| Crystal | Symmetry | System | Method | Remark | Result |
|---|---|---|---|---|---|
| CaCuMg | P21/c | - | r2SCAN | - | near-Fermi-level density of states (DOS, window half-width ≈ 0.4 eV) 0.534 states/eV per atom |
| GeSeTe | Pmm2 | two-dimensional (2D) nanosheet, number of layers: 2 | LDA | doubtful | E_vac − EF 4.54 eV |
| Ge5N8Si | Pm | neutral Ge vacancy defect (Vac_Ge) (site 3 of 5), periodic cell with 28 atoms | mBJ | - | net μ_spin per cell 4 μB; largest on-site spin moment 0.624 μB |
| ε-iron monosilicide | - | - | PBEsol+DMFT | - | largest lasting magnetic moment of any d shell in the paramagnetic regime 0.291 μB; highest instantaneous on-site magnetic moment of the d electrons 1.621 μB |
| GaNi2SbZr2 | Fdd2 | Ta incorporated on the Zr sublattice (Ta_Zr), 1/8 substitution | r2SCAN | - | lattice parameter a 8.463 Å; lattice parameter b 8.458 Å; length of lattice vector c 11.94 Å; ⟨d⟩ from the doped site to its 10 NNs 2.789 Å; relative change in volume per atom -1.090 % |
| FeRhTa4 | - | (101) surface slab, t ≈ 8 Å, outermost Fe atoms replaced with Co | PBEsol | - | E_vac − EF 4.40 eV |
| cubic Laves phase GdNi2 | - | Y incorporated on the Gd sublattice (Y_Gd), 1/8 substitution | PBEsol | - | lattice parameter a 7.076 Å; ⟨d⟩ from the doped site to its 16 NNs 2.964 Å; relative change in volume per atom -0.036 % |
| Mg2PdBi | P4/mmm | neutral Pd-on-Bi antisite, 32-atom cell | optB88-vdW | - | near-Fermi-level density of states (DOS, window half-width ≈ 0.4 eV) 0.349 states/eV per atom |
| CdHg3Se2Te2 | R3m | - | BEEF-vdW | - | theoretical bandgap 0.00 eV |
| O12Si3WZn3 | R3 | - | HSE06 | - | lattice parameter a 10.97 Å; length of lattice vector c 7.410 Å |
| K2NaNbO4 (100) | I-4 | 11.4 Å thick | HSE06 | - | theoretical bandgap 4.64 eV |
| Ag2Mg4Sr (001) | P42/mnm | 6.8 Å thick | SCAN+rVV10 | doubtful | near-Fermi-level density of states (DOS, window half-width ≈ 0.2 eV) 0.491 states/eV per atom |
| SrCd2Ge2 | I4/mmm | (100) surface, 6.7 Å film | r2SCAN | - | theoretical bandgap 0.00 eV |
| Ca2MgSr2 (100) | I4/mmm | 8.3 Å thick | mBEEF | doubtful: it includes the strain energy of another functional's geometry | γ_surf 0.51 J/m² |
| AuFe2Hf5 | I4/mcm | neutral Fe vacancy defect (Vac_Fe), periodic cell with 32 atoms | r2SCAN | - | near-Fermi-level density of states (DOS, window half-width ≈ 0.4 eV) 0.837 states/eV per atom |
| As4Fe (001) | C2/m | 18.6 Å thick | HSE06 | - | theoretical bandgap 0.00 eV |